Calculated properties

Si0.5Ge0.5(100) slab with one Si-bound OH and one Ge-bound H per dimer, alternating between the two sides of the row, Al atom (in C2H6Al; bonded to 2 C, and to O of the surface) of reacted AlMe3 (split into C2H7AlO (with OH from the slab, with no bond to the surface) and CH3 (on Si)), coverage 0.82 per nm²
functional: HSE06 ΔSCF on r2SCAN+rVV10 geometries
remark: not checked against measurements; one random arrangement of the alloy; other products may be lower
core-level Al 2p3/2 binding-energy shift (relative to Al bonded to 3 C in gaseous AlMe3): -1.48 eV

AlN(0001), with three F for every four top Al atoms, surface Al atom (bonded to F and 3 N; 1.7 Å below the adsorbate-free surface's top heavy atom; one of 5 alike) beside intact adsorbed SiH2Cl2, coverage 1.00 per nm²
functional: HSE06 ΔSCF on r2SCAN+rVV10 geometries
remark: its lab check passed, but had no case like this; the slab has an unscreened polarization field; the slab's own field lowers the top's lines by roughly 0.55 eV against the substrate's; at best metastable, as a reacted form is lower; a bond of the surface opens
core-level Al 2p3/2 binding-energy shift (relative to the substrate's own line): -0.37 eV